Computed values

## orthorhombic ordered Ta<sub>0.5</sub>Nb<sub>0.5</sub>Sb [Imm2]
HSE06 results
calculated band gap: 0.00 eV

## trigonal TiAsCl [P3m1]
r2SCAN+rVV10 results
volume: 21.5 Å³ per atom

## rhombohedral ZnSiO<sub>3</sub> [R32]
PBE results
shear modulus (VRH average): 79.14 GPa
E<sub>VRH</sub>: 210.9 GPa
second-order elastic constant C<sub>11</sub>: 333.9 GPa
second-order elastic constant C<sub>12</sub>: 205.0 GPa
second-order elastic constant C<sub>13</sub>: 100.5 GPa
second-order elastic constant C<sub>33</sub>: 406.9 GPa

## monoclinic ordered Al<sub>0.4</sub>Ga<sub>0.6</sub>As [Cm], tin incorporated on the aluminum sublattice (site 2 of 2), 1 in 6
PBE results
remark: doubtful
ΔE<sub>sub</sub>: 1.40 eV

## WC-type CrC [P-6m2], (11-20) surface, 5.3 Å film
MACE-MPA-0 (machine-learned potential) results
specific surface energy: 2.97 J/m^2

## monoclinic Li<sub>8</sub>Ge<sub>2</sub>SO<sub>7</sub> [Pm]
PBE results
density ρ: 2.914 g/cc
mean NN distance: 1.886 Å
lattice constant a: 5.457 Å
lattice parameter b: 6.228 Å
cell parameter along the c axis: 5.796 Å
angle β between the conventional lattice vectors a and c: 94.10 degrees

## SiGe4C [Cm]
PET-OMat-S (machine-learned potential) results
Debye characteristic temperature from elastic data: 331.5 K

## NbVC [P3m1]
LDA results
lowest optical phonon frequency at Γ (imaginary shown as negative): 185.6 cm⁻¹

## rhombohedral ScAlSb<sub>2</sub> [R3m], neutral aluminum monovacancy, 28-atom cell
HSEsol results
calculated ε(lowest unoccupied) − ε(highest occupied): 0.594 eV
net spin magnetic moment per cell: 1 μB
largest atomic spin magnetic moment: 0.100 μB

## VNbO4 [Imm2]
PBE results
enthalpy of formation: -2.45 eV per atom

## trigonal Ga2AlBi3 [P3m1, No. 156], neutral Bi-on-Ga antisite (Bi(Ga)) (site 2 of 2), 24-atom supercell, elemental reference states
PBEsol results
remark: doubtful: it includes the strain energy of another functional's geometry
defect formation energy: 0.66 eV

## layered LiCoO2 [R-3m], point defect Zn_Co, 1 out of 7
RPBE results
net spin magnetic moment per cell: 1 μB
largest atomic spin magnetic moment: 0.135 μB